DFT results

SrGe2O5 (space group P-1) by WC (remark: doubtful: it includes the strain energy of another functional's geometry) → formation energy from the elements -2.12 eV atom⁻¹
Ba3Sr3SnPb2Ge3 (space group C2) by TM (remark: doubtful: it includes the strain energy of another functional's geometry) → formation energy from the elements -0.63 eV atom⁻¹
NiSn2 (space group No. 62) by r2SCAN+rVV10 → formation energy from the elements -0.09 eV atom⁻¹
LaPtBN (space group No. 129) by rMS-RPBEl (remark: doubtful: it includes the strain energy of another functional's geometry) → formation energy from the elements -1.10 eV atom⁻¹
Rb3LuF6 (space group C2/m) by DFT (PBEsol) → formation energy from the elements -3.29 eV atom⁻¹
Ca3PdCu (space group No. 11) by optB88-vdW → formation energy from the elements -0.47 eV atom⁻¹
Mg6Ga5N (space group R-3c) by DFT (r2SCAN) → formation energy from the elements -0.26 eV atom⁻¹
NbV3O10 (space group No. 6) by DFT (r2SCAN) → formation energy from the elements -2.55 eV atom⁻¹
CuGeSiP3 (space group No. 8) by PET-OMAD-S (machine-learned potential) → formation energy from the elements -0.17 eV atom⁻¹
Mg3MnO4 (space group No. 139) by r2SCAN+rVV10 (remark: not the ground state; doubtful: it includes the strain energy of another functional's geometry) → formation energy from the elements -2.72 eV atom⁻¹
Ge2CSn3Si2 (space group No. 8) by PBEsol+D3(BJ) (remark: doubtful: it includes the strain energy of another functional's geometry) → formation energy from the elements 0.27 eV atom⁻¹
Ag2Pt2AlGa (space group No. 6) by hybrid DFT (HSE06) (remark: doubtful: it includes the strain energy of another functional's geometry) → formation energy from the elements -0.50 eV atom⁻¹